crystal & symmetry & functional & result \\
\hline
MgNb$_{4}$O$_{10}$ & #1 & DFT-r2SCAN & n(Nb 4d) per atom summed over filled states 2.7; occupied Nb 4d band center relative to the valence band maximum -5.51 eV; n(O 2p) per atom summed over filled states 4.9; occupied O 2p band center relative to the valence band maximum -4.96 eV \\
Li$_{2}$BaBe$_{4}$O$_{6}$ & #130 & r²SCAN + spin-orbit coupling & spin splitting of the valence band 0.00 meV; coefficient α of the SOC-induced valence-band spin splitting 0.00 eV Å; conduction-band spin splitting 0.00 meV; spin-splitting coefficient α$_{CB}$ 0.00 eV Å \\
ScMgRh$_{2}$ & #225 & DFT-r2SCAN & elastic modulus c$_{11}$ 228 GPa; elastic modulus c$_{12}$ 96.8 GPa; elastic modulus c$_{44}$ 65.5 GPa \\
LaPt$_{3}$S$_{4}$ & #223 & DFT-HSE06 & theoretical E$_{gap}$ 0.00 eV \\
Eu(H2PO4)2·H2O & P-1 & r²SCAN+rVV10 & minimum H–O interatomic distance 0.98 Å; minimum P–O interatomic distance 1.50 Å; minimum Eu–O interatomic distance 2.46 Å \\
Ba$_{3}$Pt$_{2}$In & #14 & DFT-r2SCAN & average Ba Bader charge 1.15 e; average Pt Bader charge -1.65 e; average In Bader charge -0.13 e \\
Mg$_{3}$W$_{2}$Al$_{18}$ & #227 & DFT-r2SCAN & reflectance at a wavelength of 450 nm 67 %; reflectance at a wavelength of 550 nm 66 %; reflectance at a wavelength of 633 nm 67 %; reflectance at a wavelength of 650 nm 67 % \\
TlNiRu$_{2}$O$_{8}$ & #12 & r²SCAN+U & theoretical E$_{g}$ (insulating spin channel) 1.92 eV \\